[PBEsol] LiNbO3-type ZnSnO3 (R3c), cobalt substituting for tin (CoSn), substituted fraction x = 1/8: total magnetization of the cell = 1 μ_B, highest spin magnetic moment among all atomic sites = 0.742 μ_B
[WC] Cu2ZnSiSe4 (I-42m), indium substituting for zinc (InZn), substituted fraction x = 1/4 (remark: doubtful): total magnetization of the cell = 0.200 μ_B, highest spin magnetic moment among all atomic sites = 0.030 μ_B
[r2SCAN] Cs3Au2I (P4/mmm), neutral iodine vacancy defect (VI), 24 atoms/cell (remark: doubtful): total magnetization of the cell = 0.259 μ_B, highest spin magnetic moment among all atomic sites = 0.002 μ_B
[r2SCAN+rVV10] Ni2V2O7 (C2): total magnetization of the cell = 12 μ_B, highest spin magnetic moment among all atomic sites = 1.665 μ_B
[PBEsol+D3(BJ)] Li14P2N6O3 (P-3), neutral nitrogen vacancy defect (VN), 25 atoms/cell: total magnetization of the cell = 1 μ_B, highest spin magnetic moment among all atomic sites = 0.050 μ_B
[LDA] In3Ga3Al2As8 (R3m), neutral arsenic vacancy defect (VAs) (site 4 of 8), 64 atoms/cell (remark: doubtful): total magnetization of the cell = 0.000 μ_B, highest spin magnetic moment among all atomic sites = 0.000 μ_B
[PBEsol] ZrI2, sulfur substituting for iodine (SI) (site 1 of 2) in a sheet, substituted fraction x = 1/24: total magnetization of the cell = 1 μ_B, highest spin magnetic moment among all atomic sites = 0.246 μ_B
[r2SCAN] Cr3AgO8 (P-1), neutral chromium vacancy defect (VCr) (4-fold site), 36 atoms/cell: total magnetization of the cell = 5 μ_B, highest spin magnetic moment among all atomic sites = 1.543 μ_B
[optB88-vdW] fcc Ni, substitutional chromium (CrNi), substituted fraction x = 1/27 (remark: doubtful): total magnetization of the cell = 14.49 μ_B
[optPBE-vdW] Mg5Sc3 (Cmmm), Mn substituting for Sc (14-fold site), 1 in 12 (remark: doubtful): total magnetization of the cell = 3.095 μ_B
[r2SCAN+D3(BJ)-ATM] BaAg2TiF8 (P2/m), gallium substituting for titanium (GaTi), substituted fraction x = 1/4: total magnetization of the cell = 1 μ_B, highest spin magnetic moment among all atomic sites = 0.118 μ_B
[r2SCAN+D3(BJ)] 8H-CdI2 (P3m1), selenium substituting for iodine (SeI) (site 2 of 8), substituted fraction x = 1/24: total magnetization of the cell = 1 μ_B, highest spin magnetic moment among all atomic sites = 0.564 μ_B
[PBEsol] brownmillerite Sr2In2O5 (Ima2), Hg substituting for In (6-fold site), 1 in 8 (remark: doubtful: the moment doesn't fit the electron count, so bands are partly filled on this k-mesh): total magnetization of the cell = 0.667 μ_B, highest spin magnetic moment among all atomic sites = 0.150 μ_B
[SCAN+rVV10] Ca2AuO2Br (R-3m), neutral interstitial hydrogen atom (H_i), 24 atoms/cell (remark: doubtful): total magnetization of the cell = 0.333 μ_B, highest spin magnetic moment among all atomic sites = 0.071 μ_B
[MGGAC] fergusonite LuNbO4 (C2/c), Sr substituting for Lu, 1 in 4: total magnetization of the cell = 0.998 μ_B, highest spin magnetic moment among all atomic sites = 0.110 μ_B
[PBEsol+SOC] ReSTe (F-43m), germanium substituting for rhenium (GeRe), substituted fraction x = 1/16 (remark: doubtful): total magnetization of the cell = 0.075 μ_B, highest spin magnetic moment among all atomic sites = 0.015 μ_B
[r2SCAN] orthorhombic BeSiN2, manganese substituting for beryllium (MnBe), substituted fraction x = 1/8: total magnetization of the cell = 5 μ_B, highest spin magnetic moment among all atomic sites = 3.958 μ_B
[LDA] Ca3NSb (P63/mmc), silicon substituting for antimony (SiSb), substituted fraction x = 1/6 (remark: doubtful): total magnetization of the cell = 0.003 μ_B, highest spin magnetic moment among all atomic sites = 0.000 μ_B
[AM05] In4NP2As (P1), Fe substituting for In (site 3 of 4), 1 in 16 (remark: doubtful: the moment doesn't fit the electron count, so bands are partly filled on this k-mesh): total magnetization of the cell = 4.769 μ_B, highest spin magnetic moment among all atomic sites = 3.575 μ_B
[r2SCAN+rVV10] MgCdZn2Te4 (R3m), bismuth substituting for tellurium (BiTe) (next to 1 Cd and 3 Zn), substituted fraction x = 1/16 (remark: doubtful: the moment doesn't fit the electron count, so bands are partly filled on this k-mesh): total magnetization of the cell = 0.557 μ_B, highest spin magnetic moment among all atomic sites = 0.136 μ_B
[r2SCAN] ScGa2AlN4 (Cmmm), iron substituting for gallium (FeGa), substituted fraction x = 1/8: total magnetization of the cell = 5 μ_B, highest spin magnetic moment among all atomic sites = 3.865 μ_B
[LDA] alpha-Li2O, rhenium substituting for lithium (ReLi), substituted fraction x = 1/32: total magnetization of the cell = 4.001 μ_B, highest spin magnetic moment among all atomic sites = 2.784 μ_B
[HSE06] hexagonal perovskite Ba5Nb4O15, phosphorus substituting for oxygen (PO) (site 3 of 3), substituted fraction x = 1/15 (remark: doubtful): total magnetization of the cell = 0.500 μ_B, highest spin magnetic moment among all atomic sites = 0.192 μ_B
[r2SCAN+rVV10] Ba2LaRuO6 (R-3), lithium substituting for ruthenium (LiRu), substituted fraction x = 1/4 (remark: not the ground state; doubtful: the moment doesn't fit the electron count, so bands are partly filled on this k-mesh): total magnetization of the cell = 10.41 μ_B, highest spin magnetic moment among all atomic sites = 1.550 μ_B
[PBEsol+U] H2FePO5 (C2/c), nitrogen substituting for oxygen (NO) (next to 2 H), 5% N substitution (remark: not the ground state): total magnetization of the cell = 19 μ_B, highest spin magnetic moment among all atomic sites = 4.347 μ_B
[PBEsol] SrSnF6 (Fm-3m), indium substituting for tin (InSn), substituted fraction x = 1/4: total magnetization of the cell = 1 μ_B, highest spin magnetic moment among all atomic sites = 0.135 μ_B
[LDA+U] Ni2SiO4 (Fd-3m), phosphorus substituting for nickel (PNi), substituted fraction x = 1/8: total magnetization of the cell = 13 μ_B, highest spin magnetic moment among all atomic sites = 1.686 μ_B
[r2SCAN] Ag2ZnSiO4 (Pc), copper substituting for zinc (CuZn), substituted fraction x = 1/4: total magnetization of the cell = 1 μ_B, highest spin magnetic moment among all atomic sites = 0.650 μ_B
[LDA] CsAg3Br6 (P1), neutral silver vacancy defect (VAg) (6-fold site), 30 atoms/cell (remark: doubtful): total magnetization of the cell = 0.000 μ_B, highest spin magnetic moment among all atomic sites = 0.000 μ_B
[AM05] sinoite (Si2N2O), antimony substituting for oxygen (SbO), 25% Sb substitution: total magnetization of the cell = 1 μ_B, highest spin magnetic moment among all atomic sites = 0.226 μ_B
[vdW-DF2] TaCl4 (C2/m), neutral Ta interstitial, 40-atom cell: total magnetization of the cell = 1 μ_B, highest spin magnetic moment among all atomic sites = 0.203 μ_B
[PBEsol] RaSrBr4 (R-3m), neutral bromine vacancy defect (VBr) (10-fold site), 24 atoms/cell (remark: doubtful: the moment doesn't fit the electron count, so bands are partly filled on this k-mesh): total magnetization of the cell = 0.749 μ_B, highest spin magnetic moment among all atomic sites = 0.030 μ_B